Computed values

At the r²SCAN level, substitutional Re on the Ge site (Re_Ge) (site 2 of 2) in α-germanium(IV) nitride (site fraction 1/12) (remark: doubtful: two programs disagree under PBEsol) shows a maximum site-projected spin moment of 0.473 μ_B.
At the HSE06 level, a (11-20)-oriented rhombohedral TbLiSe2 surface (space group R-3m) (film 8.1 angstroms in thickness) shows a maximum site-projected spin moment of 5.918 μ_B.
At the PBEsol+U level, monoclinic CoB2O4 (cobalt metaborate) (space group C2/c) (remark: not the ground state) shows a maximum site-projected spin moment of 2.692 μ_B.
According to HSE06, monoclinic RuCaBa2Se6 (space group C2/m) has a maximum site-projected spin moment of 0.001 μ_B.